According to MS2, H substituting for O (site 3 of 3) in β-SeO2 (Pmc21) (1 in 16) (remark: doubtful: it includes the strain energy of another functional's geometry) has a ΔE_sub of 2.30 eV.
At the MS0 level, the (010) surface of FrRbO4 (C2/m) (6.4 Å film) shows an electron work function of 3.88 eV.
At the DFT-r2SCAN level, the (11-20) face of trigonal BaYPd2Ga2 (#164) (9.0 Å thin film) shows a surface energy σ of 0.96 J/m².
According to DFT-PBEsol, the (10-10) surface of ScGaO3 (P63/mmc) (11.4 Å film) has an average nearest-neighbor distance of 1.969 Å, a separation of the film's two opposite outermost atomic planes of 10.32 Å and a smallest interatomic separation of 1.899 Å.
According to r2SCAN+D3(BJ), tetragonal Nb2Te (#129) has a volume of 21.3 Å3/atom.
According to DFT-r2SCAN, hexagonal TiRhAs (#189) has a mean density of states in a window of roughly ±0.2 eV centred on EF of 0.542 states/eV per atom.
According to DFT-PBEsol, the (110) face of tetragonal NbPdGa (#107) (12.3 Å thin film) has an electron work function of 4.34 eV.
At the DFT-HSE06 level, a neutral Zn antisite on the Ca site in tetragonal Ca2AgZn4Ge3 (#115) (30 atoms/cell) shows a mean density of states in a window of roughly ±0.4 eV centred on EF of 0.207 states/eV per atom.
At the DFT-HSE06 level, a (001) surface slab of Nb3WMo2 (approximately 14 Å thick, {110} in cubic notation, with tantalum replacing the outermost molybdenum) shows a mean density of states in a window of roughly ±0.2 eV centred on EF of 0.633 states/eV per atom.
According to HISS, a (001) surface slab of FeRh2Al8 (ca. 11 Å thick, in the ordered crystal's own setting, outermost Al sites occupied by Si) has a calculated band gap Eg of 0.00 eV.
According to r2SCAN+D3(BJ), triclinic In2Sb2Se3Te3 (#1) has a mean density of states in a window of roughly ±0.2 eV centred on EF of 0.238 states/eV per atom.
According to DFT-r2SCAN, a neutral Ga-on-In antisite in InGaB2N4 (I-42m) (72-atom cell, from the pure elements) has an E_form of -2.33 eV.
According to DFT-r2SCAN, the (001) face of orthorhombic BaCu2S2 (#62) (10.2 Å thin film) has an IP of 2.69 eV.
According to HISS, orthorhombic TlFeBr4 (#52) (remark: not the ground state) has a magnetic moment of 0.83 μ_B/atom.
At the r2SCAN+D3(BJ) level, rhombohedral CaMgP2Te6 (#146) shows a volume of 31.4 Å3/atom.
According to SCAN+rVV10, the (11-20) surface of Sc2SeS (P63/mmc) (9.2 Å film) has a mean density of states in a window of roughly ±0.4 eV centred on EF of 0.574 states/eV per atom.
According to MACE-MPA-0+D3(BJ) (machine-learned potential), half-Heusler ZrPdGe (#216) has a volume of 18.9 Å3/atom.
At the DFT (LDA) level, the (100) face of tetragonal Mg3Ge2 (#96) (8.0 Å thin film) shows a mean density of states in a window of roughly ±0.2 eV centred on EF of 0.230 states/eV per atom.
At the HSEsol level, a neutral Se vacancy (site 3 of 4) in a sheet of Ta3WSe8 (36 atoms/cell) shows a mean density of states in a window of roughly ±0.4 eV centred on EF of 0.263 states/eV per atom.
According to PET-MAD-S 1.6 (machine-learned potential), NaLi2WO3F3 (R3) has a B0 of 57 GPa.
At the DFT-HSE06 level, the (001) face of orthorhombic Ca6Pt5Au (#71) (14.7 Å thin film) (remark: doubtful: it includes the strain energy of another functional's geometry) shows a surface energy σ of 0.77 J/m².
At the PET-MAD-S 1.6 (machine-learned potential) level, a neutral N vacancy (site 2 of 3) in Hf2Zr3C2N3 (Cm) (30-atom cell, from the pure elements) shows an E_form of 3.27 eV.
At the DFT-r2SCAN level, the (11-20) surface of LaYBiTe (R3m) (6.7 Å film) shows an electron work function of 3.21 eV.
According to PET-OMAD-S (machine-learned potential), K2CdSiTe4 (I-42m) has a GH of 9.79 GPa, a polycrystalline Young's modulus (Hill) of 25.01 GPa, a C11 of 31.21 GPa, a C12 of 12.20 GPa, a C13 of 8.87 GPa and a C33 of 48.38 GPa.
According to PET-OMat-S (machine-learned potential), the (11-20) face of hexagonal KLiS (#194) (4.2 Å thin film) has a surface energy σ of 0.39 J/m².
At the DFT-HSE06 level, Cu substituting for Ag in Mg2AgInSe4 (Cm) (1 in 4) shows a calculated maximum bandgap in the neighbourhood of the Fermi energy of 1.061 eV and a calculated HOMO-LUMO energy gap ΔEHL of 1.061 eV.
At the SOGGA level, cubic ZrRh2Cu (#225) shows a mean density of states in a window of roughly ±0.4 eV centred on EF of 0.725 states/eV per atom.
According to PBEsol+SOC, ZrSi2-type hafnium disilicide has a mean density of states in a window of roughly ±0.4 eV centred on EF of 0.281 states/eV per atom.
According to DFT-r2SCAN, a neutral Sc antisite on the Ag site in tetragonal La2ScAg (#99) (32 atoms/cell) has a mean density of states in a window of roughly ±0.4 eV centred on EF of 1.371 states/eV per atom.
At the HSEsol level, the (001) surface of Cu2ZrSSeTe (C2/m) (7.0 Å film) shows a calculated band gap Eg of 1.02 eV.
At the DFT-r2SCAN level, the (010) face of monoclinic Ba3Au4Cu2 (#12) (4.6 Å thin film) shows a mean density of states in a window of roughly ±0.2 eV centred on EF of 0.424 states/eV per atom.
At the DFT (LDA) level, infinite-layer CaCuO2 shows a volume of 11.1 Å3/atom.